Calculated properties

B2 MgLa was studied in GGA-PBE, where its density of states within about 0.2 eV of the Fermi level equals 1.075 states/eV per atom and its mean Fermi velocity equals 3.460 10⁵ m/s.
Within GGA-PBE, Ba1 K2 S2 [No. 164] (remark: doubtful) is found to have a hole mass (harmonic mean over directions) of 2.717 m_e.
Within GGA-PBE, Ge1 Ni4 Si3 [No. 146] ((0001) in-plane biaxial strain of +1%) is found to have a strain normal to the (0001) plane of -1.087 %.
Ba3 Co4 O12 Sr1 [No. 6] (opposite spins on successive (001) layers) was studied in GGA-PBEsol, where its volume equals 12.6 Å³/atom.